First-principles data

1. Co₃Si (Pmmn): HSE06 electronic DOS in a window of about ±0.2 eV centered on the Fermi energy 0.205 states/eV per atom, near-EF spin polarization 17.82 %, max. atomic spin moment ms 1.805 μB
2. IrLaSn₃, (100) film, about 10 Å thick (on the ordered crystal's own axes), with Ge for the outermost Sn: PBEsol electronic DOS in a window of about ±0.2 eV centered on the Fermi energy 0.548 states/eV per atom
3. AuCu₅(1 0 0) surface (Cmmm), 3.7 Å film: HSE06 electronic DOS in a window of about ±0.2 eV centered on the Fermi energy 0.250 states/eV per atom
4. Ta5Pt (Cmmm), (010) surface, 13.5 Å film: r2SCAN electronic DOS in a window of about ±0.2 eV centered on the Fermi energy 0.972 states/eV per atom
5. Fe₇Mn(1 0 0) surface (I4/mmm), 5.9 Å film: HSE06 electronic DOS in a window of about ±0.2 eV centered on the Fermi energy 0.344 states/eV per atom, near-EF spin polarization -55.54 %, max. atomic spin moment ms 3.864 μB
6. La₄Se₅Sr(1 1 0) surface (I4/mmm), 9.1 Å film: HSE06 electronic DOS in a window of about ±0.2 eV centered on the Fermi energy 0.376 states/eV per atom
7. rhombohedral C₆Ca(101̄0) surface, 6.2 Å film: r2SCAN+D3(BJ) (remark: doubtful) electronic DOS in a window of about ±0.2 eV centered on the Fermi energy 0.234 states/eV per atom
8. Hf₂RhRu (Fm3̄m): LDA electronic DOS in a window of about ±0.2 eV centered on the Fermi energy 0.757 states/eV per atom, average Fermi velocity 3.996 10⁵ m/s
9. AlGeTe₃ (Cmc2₁), sheet, 2 layers: rev-vdW-DF2 electronic DOS in a window of about ±0.2 eV centered on the Fermi energy 0.430 states/eV per atom
10. BaRu2BP (I4mm): r2SCAN electronic DOS in a window of about ±0.2 eV centered on the Fermi energy 0.220 states/eV per atom, VRH shear modulus G 51.19 GPa, isotropic Young's modulus in the Voigt–Reuss–Hill (VRH) scheme 130.2 GPa, elastic stiffness c11 225.7 GPa, elastic stiffness c12 73.29 GPa, elastic stiffness c13 50.88 GPa
11. AgAl₃Ta₂(101̄0) surface (P6₃/mmc), 9.0 Å film: PBEsol electronic DOS in a window of about ±0.2 eV centered on the Fermi energy 0.460 states/eV per atom
12. CuIn₄ (P4/nbm): r2SCAN (remark: doubtful) electronic DOS in a window of about ±0.2 eV centered on the Fermi energy 0.425 states/eV per atom